Task: estimate the RPBE ΔSCF on r²SCAN+rVV10 geometries result for a surface Ru atom (bonded to 9 Ru, and to C and Ru of the adsorbate; level with the adsorbate-free surface's top heavy atom) beside intact adsorbed (benzene)(1,3-cyclohexadiene)ruthenium on pristine ruthenium (0001) substrate (coverage 0.99 × 10¹⁴ cm⁻²) (remark: its lab check passed, but had no case like this; partly dissociated, with a bond stretched by over 18%; at best metastable, as a reacted form is lower).
Answer: core-level Ru 3d5/2 binding energy (from the Fermi level, calibrated to one measured line) 279.75 eV and core-level Ru 3d5/2 binding-energy shift (relative to the substrate's own line) -0.25 eV

Task: estimate the PBEsol ΔSCF on r²SCAN+rVV10 geometries result for a surface Ru atom (bonded to 6 Al and 4 Ru, and to Cl of the adsorbate; 0.1 Å above the adsorbate-free surface's top heavy atom) beside reacted HCl (split into Cl (on Al and Ru) and H (on Ru)) on bare RuAl(110) (coverage 1.00 per nm²) (remark: its lab check passed, but had no case like this; its calibration, in a metal, may not carry over; other products may be lower).
Answer: core-level Ru 3d5/2 binding energy (from the Fermi level, calibrated to one measured line) 278.69 eV

Task: estimate the r²SCAN ΔSCF on r²SCAN+rVV10 geometries result for a Ru atom (in O3Ru; bonded to 3 O, and to Rh of the surface) of reacted RuO4 (split into O3Ru (on Rh) and O (on Rh)) on bare Rh(111) (coverage 1.01 per nm²) (remark: its lab check passed, but had no case like this; its calibration, in a metal, may not carry over; other products may be lower; less sure for a transition metal in a compound).
Answer: core-level Ru 3d5/2 binding energy (from the Fermi level, calibrated to one measured line) 281.95 eV

Task: estimate the HSE06 ΔSCF on r²SCAN+rVV10 geometries result for a Ru atom (bonded to 8 C) of gaseous dicarbonyl(cyclopentadienyl)(ethyl)ruthenium (RuCpEt(CO)2) (molecule in isolation) (remark: its lab check passed, but lacked some of these elements; its calibration, in a metal, may not carry over; less sure for a transition metal in a compound).
Answer: core-level Ru 3d5/2 binding energy (from the vacuum level, calibrated to one measured line) 287.19 eV